{"formula": "PdIn₃₁S₃₂", "sg": "Cm, no. 8", "xc": "hybrid DFT (HSE06)", "calculated band gap [eV]": 1.2}
{"formula": "Y₁₇CrZr₆O₃₆", "sg": "P1, no. 1", "xc": "DFT (r2SCAN)", "calculated band gap [eV]": 0.7}
{"formula": "CuIn₂PSe₂", "sg": "I-4m2, no. 119", "xc": "HSE06+D3", "calculated band gap [eV]": 1.0}
{"formula": "Mg₁₆Te₈SeS₇", "sg": "I-4, no. 82", "xc": "HSEsol", "calculated band gap [eV]": 3.3}